Task: estimate the ωB97X-D3(BJ) result for HfCl₄ + PH₃ → Hf(PH₂)Cl₃ + HCl (gas-phase protonolysis).
Answer: Hf-P distance (new bond, first product) 2.53 Å, MBO(Hf–P) for the new bond in the first product 1.11, Hf Hirshfeld charge (first product) 0.61 e, new H–Cl bond length in the second product 1.28 Å and MBO(H–Cl) for the new bond in the second product 0.99